DFT results

## TiSn2PtSe8 [P1, triclinic]
r2SCAN+rVV10 results
density of states within about 0.4 eV of the Fermi level: 0.234 states/eV per atom

## L12 Pt3Sn [Pm-3m]
revTPSS results
density of states within about 0.4 eV of the Fermi level: 0.345 states/eV per atom

## NiB [Cmcm, orthorhombic], O substitutional on B (O_B), 12.5% O
rMS-RPBEl results
density of states within about 0.4 eV of the Fermi level: 0.376 states/eV per atom

## AuCu5Sn4Bi2 [P3m1, trigonal]
r2SCAN results
density of states within about 0.4 eV of the Fermi level: 0.385 states/eV per atom

## VPt3 [P21/m]
HSE06 results
density of states within about 0.4 eV of the Fermi level: 0.523 states/eV per atom

## RhSi2 [C2/m]
PBEsol results
density of states within about 0.4 eV of the Fermi level: 0.277 states/eV per atom

## Se [Pm-3m, cubic]
HSE06 results
density of states within about 0.4 eV of the Fermi level: 0.436 states/eV per atom

## Ta4TiTl3 [Cmmm]
r2SCAN results
density of states within about 0.4 eV of the Fermi level: 0.642 states/eV per atom